Simulation summary

clean (111) surface of Pt, reaction OMe* + H* → MeOH (ligand's removal by adsorbed hydrogen; following MeOH → OMe* + H*), 1.07 nm² surface cell | r2SCAN+rVV10 (remark: its electronic state is in doubt) | R(H-O) in the transition-state geometry, new bond: 1.59 angstrom | TS bond length r(H–Pt), shortest of 3 bonds broken in the reaction: 1.63 angstrom | TS bond length r(H–Pt), longest of 3 bonds broken in the reaction: 3.56 angstrom | transition-state interatomic distance of the O–Pt bond broken in the reaction: 2.04 angstrom | νi(TS), lower bound: 531 1/cm
bare anatase TiO2(101), reaction H2O → OH* + H* (dissociative adsorption), 1.16 nm² cell | r2SCAN+rVV10 | saddle-point distance R(H···O) of the bond formed in the reaction: 1.15 angstrom | saddle-point distance R(O···Ti) of the bond formed in the reaction: 2.02 angstrom | saddle-point distance R(H···O) of the bond broken in the reaction: 1.35 angstrom | lower bound on the magnitude of the unstable-mode frequency at the transition state: 839 1/cm
hydroxylated α-Al2O3(0001), with 15.3 bridging OH per nm², reaction O-H* + SiMe2(OMe)2 → O-SiMe2(OMe)* + MeOH (first ligand exchange), 1.37 nm² cell | r2SCAN+rVV10 | saddle-point distance R(H···O) of the bond formed in the reaction: 1.76 angstrom | saddle-point distance R(Si···O) of the bond formed in the reaction: 1.73 angstrom | saddle-point distance R(O···H) of the bond broken in the reaction: 0.98 angstrom | saddle-point distance R(Si···O) of the bond broken in the reaction: 1.84 angstrom | lower bound on the magnitude of the unstable-mode frequency at the transition state: 943 1/cm